{"compound": "LaSbSiO₆", "space_group": "P6̄c2, #188", "method": "HSE06", "computed band gap [eV]": 5.7}
{"compound": "CuCoO₂", "space_group": "P6₃/mmc, #194", "method": "TASK", "computed band gap [eV]": 1.0}
{"compound": "protoenstatite (MgSiO₃)", "method": "DD-RSH-CAM", "computed band gap [eV]": 9.1, "observed": "MgSiO3 (enstatite, Pbca): band gap = 8.8 eV (300 K, normal-incidence specular reflectance)"}
{"compound": "BaTaNbO₆", "space_group": "P3, #143", "method": "r2SCANh", "computed band gap [eV]": 5.3}
{"compound": "AgZn₃", "space_group": "Pnma, #62", "method": "r2SCAN", "computed band gap [eV]": 0.0, "observed": "Ag0.25Zn0.75 (alloy, P63/mmc): band gap = 0 eV (a metal, no gap)"}
{"compound": "Cu₂In₂TeS₃", "space_group": "C2, #5", "method": "HSE06", "computed band gap [eV]": 1.1}
{"compound": "Ag₃AsS₄", "space_group": "I4̄2m, #121", "method": "HSE06", "computed band gap [eV]": 1.6}
{"compound": "Tl₃ReO₆", "space_group": "P1̄, #2", "method": "HSE06", "computed band gap [eV]": 2.8}
{"compound": "Sc₂O₃", "space_group": "Pbcn, #60", "method": "r2SCAN", "computed band gap [eV]": 4.1, "observed": "Sc2O3 (cubic, Ia-3): band gap = 6.0 eV"}
{"compound": "w-BN", "space_group": "P6₃mc, #186", "method": "HSE06", "computed band gap [eV]": 6.5, "observed": "BN (hexagonal (h-BN), P63/mmc): band gap = 5.8 eV (reflection)"}
{"compound": "CuTi₃S₆", "space_group": "R3̄, #148", "method": "HSE06", "computed band gap [eV]": 0.0}
{"compound": "CdSiP2", "space_group": "Pca21", "method": "HSEsol", "computed band gap [eV]": 2.1, "observed": "CdSiP2 (I-42d): band gap = 2.2 eV"}
{"compound": "Ag2PtO3", "space_group": "Cm", "method": "r2SCAN", "computed band gap [eV]": 0.7}
{"compound": "Pb₂Pt₃O₈", "space_group": "R3̄m, #166", "method": "HSE06", "computed band gap [eV]": 1.9}
{"compound": "AlTi₃Nb₂N₃", "space_group": "P4/mmm, #123", "method": "r2SCAN", "computed band gap [eV]": 0.0}
{"compound": "ordered Mg₀.₅Cd₀.₅Cl₂", "space_group": "R3̄m, #166", "method": "HSE06+D3", "computed band gap [eV]": 5.5}